Simulation summary

- gaseous CoCl2(CO)3: PBE0-D3(BJ)//ωB97X-D3(BJ) energy of the quartet relative to the doublet 26.8 kJ/mol
- gaseous Rh(CH3CH(CH3)O)F5: PBE0-D3(BJ)//ωB97X-D3(BJ) (remark: spin-contaminated; a ground state's spin is unsure; a species has a lower, rearranged form) energy of the quartet relative to the doublet -2.5 kJ/mol
- gaseous Ru(OH)2F3: ωB97M-V//ωB97X-D3(BJ) energy of the quartet relative to the doublet 25.5 kJ/mol